First-principles data

CH$_3$NHC on the (110) surface of molybdenum | rev-vdW-DF2 (remark: this method missed its lab check) | formation energy (against CH4(g), NH3(g) and H2(g)): 1.11 eV
AlCl₃/hydroxylated m-HfO₂(1̄11), OH density 2.3 nm⁻² terminal and 2.3 nm⁻² bridging, undissociated, 0.76 molecules/nm² | ωB97M-V//r²SCAN+rVV10 (remark: not checked against measurements) | adsorption energy (against half a free Al2Cl6 molecule): -2.75 eV
tetragonal P42/nmc HfO$_2$ with Y and Ta substituting 6.25% and 6.25% of the cations, respectively, lattice-matched to the polar phase's (001) plane under 0% biaxial strain, own minimum-energy orientation, cation disorder from a single Hf$_{28}$Y$_2$Ta$_2$O$_{64}$ SQS | r²SCAN+rVV10 (remark: the tetragonal cell is distorted, and is tetragonal only on average) | density: 10.183 g/cm³ | effective polar phonon frequency: 208 cm-1
the reaction CHCHCHCH* → CHCHCHC* + H* on Si-terminated tetragonal MoSi2(112) | harmonic transition-state theory on optB88-vdW//rev-vdW-DF2 (remark: the same calculation in rev-vdW-DF2 missed its lab check on barriers) | log10 of the forward rate constant in s⁻¹ (200 °C): 5.4 | log10 of the forward rate constant in s⁻¹ (300 °C): 6.8 | log10 of the forward rate constant in s⁻¹ (400 °C): 7.8 | log10 of the backward rate constant in s⁻¹ (300 °C, per site at unit coverages): 2.9
As in place of one Cu atom 1.2 Å below the Cu(110) surface, As relaxes off the site | rev-vdW-DF2 | height of As above the clean surface's top atoms: 1.01 Å | displacement of As from the lattice site: 2.17 Å | distance from As to the nearest Cu: 2.38 Å | Bader charge of As: -0.21 e | largest displacement of a host atom: 0.08 Å
Ir (iridium) (space group Fm$\bar{3}$m), freestanding 1.11-nm-thick (111)-oriented thin film, 5 layers of atoms, upper face decorated with ordered chlorine adatoms (7.8 nm⁻²), J ∥ [10$\bar{1}$], T = 300 K, decomposed by projected weight in spheres around the atoms | r²SCAN (remark: the adsorbed atoms are so close that they probably repel and overlap) | share of the ballistic conductance (on the adsorbed Cl): 2.5 % | share of the ballistic conductance (layer 1 from the top): 18.6 % | share of the ballistic conductance (layer 2 from the top): 18.1 % | share of the ballistic conductance (layer 3 from the top): 16.4 % | share of the ballistic conductance (layer 4 from the top): 20.8 % | share of the ballistic conductance (layer 5 from the top): 23.6 %
InGaZnO$_4$ (amorphous), O atom (of those within 4 Å) whose 1s level changes most at interstitial H (charge -1) | r²SCAN (remark: such values missed their lab check; a learned potential made the glass; some sites aren't minima in HSE06; some sites include a lasting rearrangement of the glass; most sites probably have a lower form) | size of the quadrupole coupling C_Q of ¹⁷O (mean over 63 sites): 3.55 MHz | size of the quadrupole coupling C_Q of ¹⁷O (lowest of 63 sites): 1.09 MHz | size of the quadrupole coupling C_Q of ¹⁷O (highest of 63 sites): 6.10 MHz | scatter (1σ) of the size of the quadrupole coupling C_Q of ¹⁷O (over 63 sites): 1.34 MHz | size of the quadrupole coupling C_Q of ¹⁷O (mean over the 3 sites where it's bonded to 2 Ga and 1 Zn): 5.25 MHz | size of the quadrupole coupling C_Q of ¹⁷O (mean over the 4 sites where it's bonded to 1 Ga and 2 Zn): 3.75 MHz
homogeneous gas reaction CrO$_2$Cl$_2$ + H$_2$O → CrO(OH)$_2$Cl$_2$ (addition route) | ωB97M-V//ωB97X-D3(BJ) (remark: not checked against measurements) | activation enthalpy at 298 K (from separated reactants, singlet path): 139.1 kJ/mol
bulk crystalline ZrF$_4$ (space group C2/c), etch reaction ZrF4(s) + 4 HBr(g) → ZrBr4(g) + 4 HF(g) | RPBE//r²SCAN+rVV10 (remark: only r2SCAN+rVV10 has a lab check's verdict) | overall reaction energy per atom removed: 1.31 eV
4H-SiC(0001) covered with H, reaction SiCl2(g) + H* → SiHCl2* (insertion in a surface bond) at a surface Si atom, 0.98 nm² slab cell | r²SCAN+rVV10 (remark: not checked against measurements) | activation barrier (from the adsorbed state): 0.69 eV | transition-state energy (relative to the separated reactants): 0.36 eV | reverse barrier: 1.70 eV | overall barrier (largest rise from any state to a later one): 0.69 eV
2H-WSe2 (space group P63/mmc), P on Se's site next to interstitial H, 2H polytype, at the measured lattice, charge 0 | r²SCAN | Bader charge of W (mean over 3 atoms 2.9 Å from the defect's centre): 1.06 e | Bader charge of Se (mean over 9 atoms 3.3 Å from the defect's centre): -0.54 e | Bader charge of Se (one atom 3.8 Å from the defect's centre): -0.53 e | Bader charge of W (one atom 4.4 Å from the defect's centre): 1.08 e | Bader charge of Se (mean over 5 atoms 5.0 Å from the defect's centre): -0.55 e
α-quartz SiO2 (space group P3221), F on O's site next to a vacancy of O, in its lowest form at each charge | HSE06 (remark: its two charges lie on unlike sites or axes; not checked against measurements) | transition level above valence band (0/-1): 5.48 eV | pressure coefficient of the transition level's height above the valence band (0/-1): -111 meV/GPa | pressure coefficient of the transition level's depth below the conduction band (0/-1): 216 meV/GPa
Ru$_2$P (diruthenium phosphide) (space group Pnma), geometry optimized at the r²SCAN level, axis convention b < a < c | LAK | product ρλ of resistivity and mean free path (constant mean free path, along a): 18.6 ×10⁻¹⁶ Ω m² | product ρλ of resistivity and mean free path (constant mean free path, along b): 27.5 ×10⁻¹⁶ Ω m² | product ρλ of resistivity and mean free path (constant mean free path, along c): 23.0 ×10⁻¹⁶ Ω m² | product ρλ of resistivity and mean free path (constant mean free path, from the conductivity's mean over directions): 22.5 ×10⁻¹⁶ Ω m²
AlN(0001), with NH2 on three in four of the top Al atoms and NH3 on the rest, butylphosphonic acid adsorbed, 1.00 nm² cell | r²SCAN+rVV10 (remark: not checked against measurements; the polar slab has an unscreened field) | molecular adsorption energy (negative if bound): -1.08 eV
amorphous In-Ga-O with In:Ga = 3:1, O atom (bonded to 2 In and 1 Ga at 1.79 to 2.12 Å), defect-free, melt-quenched sample 2 | HSE06 on r²SCAN geometries (remark: such values missed their lab check; a learned potential made the glass) | quadrupole coupling C_Q of ¹⁷O: 4.79 MHz
isolated system of one neutral argon atom and one neutral cobalt atom, ΔE = E$_{pair}$ − ΣE_atom, lowest electronic state identified | scalar-relativistic ωB97M-V (remark: not checked against measurements) | interaction energy (1.1 Å apart): 43.40 eV | interaction energy (1.2 Å apart): 28.88 eV | interaction energy (1.3 Å apart): 18.93 eV | interaction energy (1.4 Å apart): 12.36 eV | interaction energy (1.5 Å apart): 8.107 eV | interaction energy (1.6 Å apart): 5.407 eV
Si(100)(2×1)-Br, one Br atop each dimer atom, etch step (*Si)2(*SiBr)SiBr + H(g) → Si-H-Si, with the radical bridging the two atoms whose bond has parted (H• breaking the Si-Si back bond), lateral cell area of 1.18 nm² | RPBE//r²SCAN+rVV10 (remark: r2SCAN+rVV10 missed its lab check on barriers; semilocal DFT tends to lower or remove radicals' barriers; the saddle covers only a later part of the step; the saddle covers only part of the step) | reverse barrier: 0.32 eV
WC (space group P-6m2), free-standing 1.33 nm diameter [0001] nanowire, 38 atoms per repeat, as W19C19 | r²SCAN (remark: not checked against measurements; partly reconstructed from the ideal cut; magnetic here, unlike the bulk, perhaps spuriously) | excess energy over the bulk crystal (0 K): 0.743 eV/atom | excess energy per nominal surface area (0 K): 3.80 J/m²
surface reaction cyclo[CH$_2$CH$_2$CH$_2$CH$_2$CH$_2$CH$_2$CHCH](ads) → cyclo[CH$_2$CH$_2$CH$_2$CHCH$_2$CH$_2$CHCH](ads) + H(ads) on PtSi(011) (Si termination, b < a < c setting) | rev-vdW-DF2 | C-H distance in the transition state (breaking bond): 1.87 Å | magnitude of the transition state's imaginary frequency (rigid slab): 443 cm-1 | net Bader charge on the adsorbate in the transition state: -1.00 e | zero-point correction to the forward barrier: -0.21 eV
gaseous Se(NMe2)2, name: bis(dimethylamido)selenium | binary-encounter-Bethe (BEB) theory on Hartree-Fock orbitals with an ωB97M-V threshold (remark: not checked against measurements) | total electron-impact ionization cross section at 10 eV: 0.649 Å² | total electron-impact ionization cross section at 12 eV: 1.58 Å² | total electron-impact ionization cross section at 15 eV: 3.30 Å² | total electron-impact ionization cross section at 20 eV: 7.29 Å² | total electron-impact ionization cross section at 30 eV: 13.3 Å² | total electron-impact ionization cross section at 50 eV: 18.4 Å²
Ru(0001) surface with a 1/4 ML p(2×2) oxygen adlayer in hcp hollow sites, C atom (in C2H5; bonded to 2 H and C, and to Ru of the surface) of reacted GaEt3 (split into C4H10Ga (on Ru) and C2H5 (on Ru)), at a coverage of 0.99/nm² | r²SCAN on r²SCAN+rVV10 geometries (remark: other products may be lower) | Bader charge of C (ground state): -0.19 e | Bader charge of C (with the core hole, counting its charge): -1.09 e | adsorbate's gain of Bader electrons with the core hole (which overstates the charge transfer): 0.74
beta-trisilicon tetranitride, Ag interstitial, lowest-energy configuration for each charge state | r²SCAN (remark: not checked against measurements) | relaxation volume (charge -1, Fermi level at the valence band top): 5.5 Å³ | relaxation volume (charge -1, Fermi level at the conduction band bottom): 3.2 Å³ | slope of the formation energy with tensile biaxial strain in the (001) plane (charge -1, Fermi level at the valence band top): -153 meV/% | slope of the formation energy with tensile strain under uniaxial stress along [100] (charge -1, Fermi level at the valence band top, minimum over orientations): -95 meV/% | slope of the formation energy with tensile strain under uniaxial stress along [100] (charge -1, Fermi level at the valence band top, maximum over orientations): -14 meV/%
a 5-atom Au cluster on Al(111), unreacted with the surface | RPBE (remark: the same calculation in r2SCAN+rVV10 missed its lab check; a larger cell may hold a lower, longer shape) | energy of the heaped or upright form less the flat-lying form: 0.47 eV
amorphous InGaZnO_x (In/Ga/Zn molar ratio 1/1/4), O atom (bonded to 1 In and 3 Zn; 3.09 Å from the defect) at an O vacancy holding one H (charge +1; as H on metal; the missing O was bonded to 4 Zn; nearest metals Zn at 2.0 Å, Zn at 2.0 Å, Zn at 2.0 Å, Zn at 3.0 Å and Zn at 3.4 Å) | r²SCAN (remark: such values missed their lab check; a learned potential made the glass) | quadrupole coupling C_Q of ¹⁷O: 2.91 MHz | field-gradient asymmetry η: 0.49